DFT results

According to DFT-PBE, trigonal TiSnS4 (P-3m1, No. 164) (remark: doubtful: it includes the strain energy of another functional's geometry) has a heat of formation of -0.80 eV/atom.

At the MS2 level, Mg4HfTiSe8 (P2221) shows a heat of formation of -1.27 eV/atom.

At the MACE-MPA-0 (machine-learned potential) level, rhombohedral Nb2Co3Ag (R-3m, No. 166) shows a heat of formation of 0.17 eV/atom.

According to DFT-PBEsol, monoclinic PbSi5C2Ge4 (Pm, No. 6) has a heat of formation of 0.27 eV/atom.

At the DFT-r2SCAN level, rhombohedral manganese disulfide (MnS2) (R-3m, No. 166) (remark: doubtful: it includes the strain energy of another functional's geometry) shows a heat of formation of -0.75 eV/atom. As measured, MnS2 (hauerite, Pa-3) has a formation enthalpy of -223.8 kJ/mol (298 K).

According to DFT (LDA), Ruddlesden–Popper Sr3Co2O5Cl2 (remark: doubtful: it includes the strain energy of another functional's geometry) has a heat of formation of -2.30 eV/atom.

According to PET-OMAD-S (machine-learned potential), CdSbSnI (Pmmn) has a heat of formation of -0.19 eV/atom.

At the DFT-PBEsol level, rhombohedral NaCu3O2 (R-3m, No. 166) (remark: doubtful) shows a heat of formation of -0.59 eV/atom.

According to DFT-PBE, orthorhombic Cd3PBi (Cmme, No. 67) has a heat of formation of 0.11 eV/atom.

According to revPBE, hexagonal tungsten phosphide (WP) (P-6m2, No. 187) (remark: doubtful: it includes the strain energy of another functional's geometry) has a heat of formation of -0.36 eV/atom.

According to DFT-PBE, tetragonal Sr2TiSnO6 (P4/mmm, No. 123) (remark: doubtful: it includes the strain energy of another functional's geometry) has a heat of formation of -2.57 eV/atom.

At the PBEsol+D3 level, tetragonal Ag3Cu3N2 (P-4m2, No. 115) (remark: doubtful: it includes the strain energy of another functional's geometry) shows a heat of formation of 0.58 eV/atom.